First-principles data

With r2SCAN+rVV10, we obtain for the reaction Hf(NMe2)3* → Hf(NMe2)2* + NMe2* (further dissociation; following Hf(NMe2)4 → Hf(NMe2)3* + NMe2*; the grafted Hf is bonded to one N of the surface) on bare cubic TaN(100), distorted (lateral cell area of 1.54 nm²) (remark: its electronic state is in doubt; the ideal slab's distortion is peculiar to this cell) a Hf-N distance at the transition state (a bond that the reaction breaks) of 3.14 Å and a lower bound on the transition state's imaginary frequency of 196 cm-1.